| compound | system | theory | remark | reaction energy of the ligand's uptake [eV] |
|---|---|---|---|---|
| HfF4(-111) | reaction Hf(OCH3)3* + F* + CH3OH(g) → Hf(OCH3)4* + HF(g) at a top Hf atom (originally bonded to 6 F), 1.78 nm² cell | HSE06-D3(BJ)//r²SCAN+rVV10 | not checked against measurements; a state may be metastable | 0.47 |
| a-SiO₂ with 1.4 free OH/nm² | reaction Si* + CH3SH(g) → Si(SCH3)* + H* (on O) at a top Si atom (originally bonded to 4 O), 1.45 nm² slab cell | rev-vdW-DF2//r²SCAN+rVV10 | not checked against measurements; a state may be metastable; another Si also takes a fifth neighbour, which the equation doesn't show; one patch of a glass that a learned potential made; the site is in a strained three-membered ring; the surface is metastable, as it has a lower form | -1.12 |
| GaF₃(011̄2) surface at a six-coordinate site | reaction Ga(C2H5)* + F* + C2H6(g) → Ga(C2H5)2* + HF(g) at a top Ga atom (originally bonded to 6 F), 2.01 nm² slab cell | HSE06-D3(BJ)//r²SCAN+rVV10 | not checked against measurements; a state may be metastable | 2.31 |
| (110) CuI | reaction Cu* + I* + CH4(g) → Cu(CH3)* + HI(g) at a top Cu atom (originally bonded to 3 I), 1.52 nm² slab cell | ωB97M-V//r²SCAN+rVV10 | not checked against measurements; includes a rearrangement of the surface | 3.65 |
| MgF2(110) | reaction Mg* + PEt3(g) → Mg(PEt3)* at a top Mg atom (originally bonded to 5 F), 1.58 nm² cell | RPBE//r²SCAN+rVV10 | not checked against measurements | -0.08 |
| β-ZrF₄(100) bearing one additional ZrF₄ unit | reaction Zr* + F* + HCOOH(g) → Zr(HCOO)* + HF(g) at the added Zr atom (originally bonded to 6 F), 1.54 nm² slab cell | rev-vdW-DF2//r²SCAN+rVV10 | not checked against measurements | -0.25 |
| fluorinated m-ZrO₂(1̄11), F areal density 18.0 × 10¹⁴ cm⁻² | reaction Zr* + F* + CH3OH(g) → Zr(OCH3)* + HF(g) at a top Zr atom (originally bonded to 6 F; already out on the surface, 6.4 Å from its lattice site), rebuilt surface, 1.33 nm² simulation cell | rev-vdW-DF2//r²SCAN+rVV10 | not checked against measurements; includes a rearrangement of the surface; the surface has many rebuilt forms, and lower ones may exist; the surface is metastable, as it has a lower form | 0.46 |
| α-AlF₃(011̄2) at the hexacoordinated surface site | reaction Al* + F* + Sn(acac)2(g) → Al(acac)* + SnF(acac)(g) at a top Al atom (originally bonded to 6 F), 1.92 nm² slab cell | RPBE//r²SCAN+rVV10 | not checked against measurements | -0.81 |
| NiCl2(10-14) with one added NiCl2 unit | reaction Ni(PEt3)* + PEt3(g) → Ni(PEt3)2* at the added Ni atom (originally bonded to 4 Cl), 1.44 nm² cell | RPBE//r²SCAN+rVV10 | not checked against measurements; another spin state is close in energy | -0.16 |
| (0001) LaF₃ | reaction La(tfac)* + F* + Htfac(g) → La(tfac)2* + HF(g) (tfac = trifluoroacetylacetonate) at a top La atom (originally bonded to 9 F), 1.33 nm² slab cell | rev-vdW-DF2//r²SCAN+rVV10 | not checked against measurements; a state may be metastable | 0.14 |
| LaCl3(10-10) | reaction La* + Cl* + H2O(g) → La(OH)* + HCl(g) at a top La atom (originally bonded to 8 Cl), 1.96 nm² cell | RPBE//r²SCAN+rVV10 | not checked against measurements | 0.23 |
| (001) SnF₄ | reaction Sn(CH3COO)2* + F* + CH3COOH(g) → Sn(CH3COO)3* + HF(g) at a top Sn atom (originally bonded to 6 F), 1.65 nm² slab cell | r²SCAN+rVV10 | not checked against measurements | -0.01 |
| chlorinated monoclinic HfO2(-111), with 9.2 Cl per nm² | reaction Hf(CF3COO)* + Cl* + CF3COOH(g) → Hf(CF3COO)2* + HCl(g) at a top Hf atom (originally bonded to 4 O and 3 Cl), 1.31 nm² cell | r²SCAN+rVV10 | not checked against measurements; includes the strain of a crowded layer; may include a rearrangement of the surface | -0.55 |
| YF₃(010) slab with one more YF₃ unit | reaction Y* + F* + Al(CH3)3(g) → Y(CH3)* + AlF(CH3)2(g) at the added Y atom (originally bonded to 6 F), 1.66 nm² slab cell | rev-vdW-DF2//r²SCAN+rVV10 | not checked against measurements | 0.64 |
| (110) ZnF₂ | reaction Zn(CF3COO)* + F* + CF3COOH(g) → Zn(CF3COO)2* + HF(g) at a top Zn atom (originally bonded to 5 F), 1.65 nm² slab cell | ωB97M-V//r²SCAN+rVV10 | not checked against measurements; a state may be metastable | -0.08 |
| pristine bixbyite Y₂O₃(111) surface | reaction Y(CF3COO)2* + CF3COOH(g) → Y(CF3COO)3* + H* (on O) at a top Y atom (originally bonded to 5 O), 1.94 nm² slab cell | RPBE//r²SCAN+rVV10 | not checked against measurements; a state may be metastable | -0.57 |
| five-coordinate site of FeF₃(011̄2) | reaction Fe(acac)* + F* + Sn(acac)2(g) → Fe(acac)2* + SnF(acac)(g) at a top Fe atom (originally bonded to 5 F), 1.33 nm² slab cell | RPBE//r²SCAN+rVV10 | not checked against measurements; a state may be metastable; crowded by its periodic images | 1.31 |
| (110) CuCl | reaction Cu* + Cl* + HCOOH(g) → Cu(HCOO)* + HCl(g) at a top Cu atom (originally bonded to 3 Cl), 1.60 nm² slab cell | r²SCAN+rVV10 | not checked against measurements; the whole slab distorted, so it may not be the real surface | 0.64 |
| β-PbF₂ (111) surface | reaction Pb* + F* + Ga(NMe2)3(g) → Pb(NMe2)* + GaF(NMe2)2(g) at a top Pb atom (originally bonded to 7 F), 1.35 nm² slab cell | ωB97M-V//r²SCAN+rVV10 | not checked against measurements; may include a rearrangement of the surface | 0.88 |
| W(110) + adatom | reaction W(CO)5* + CO(g) → W(CO)6* at the added W atom (originally bonded to 4 W), 1.77 nm² slab cell | rev-vdW-DF2//r²SCAN+rVV10 | not checked against measurements; a state may be metastable | -0.94 |
| NiF2(110) | reaction Ni* + NH3(g) → Ni(NH3)* at a top Ni atom (originally bonded to 5 F), 1.20 nm² cell | RPBE//r²SCAN+rVV10 | not checked against measurements | -1.20 |
| GaN(0001) with three Cl for every four top Ga atoms | reaction Ga(Me2amd)* + Cl* + H(Me2amd)(g) → Ga(Me2amd)2* + HCl(g) (Me2amd = N,N'-dimethylacetamidinate) at a top Ga atom (originally bonded to 3 N and 2 Cl), 1.05 nm² slab cell | r²SCAN+rVV10 | not checked against measurements; a state may be metastable; the polar slab has an unscreened field | 2.88 |
| In₂O₃(111) (bixbyite, Ia-3, fluorinated surface, 3.4 F/nm²) | reaction In(tfac)2* + F* + Htfac(g) → In(tfac)3* + HF(g) (tfac = trifluoroacetylacetonate) at a top In atom (originally bonded to 3 O and 3 F), 1.78 nm² slab cell | HSE06-D3(BJ)//r²SCAN+rVV10 | not checked against measurements; a state may be metastable | 1.63 |
| bare (010) surface of β-Ga₂O₃ | reaction Ga(hfac)* + Hhfac(g) → Ga(hfac)2* + H* (on O) at a top Ga atom (originally bonded to 3 O), 1.37 nm² slab cell | rev-vdW-DF2//r²SCAN+rVV10 | not checked against measurements; a state may be metastable; crowded by its periodic images; the surface is metastable, as it has a lower form | -2.05 |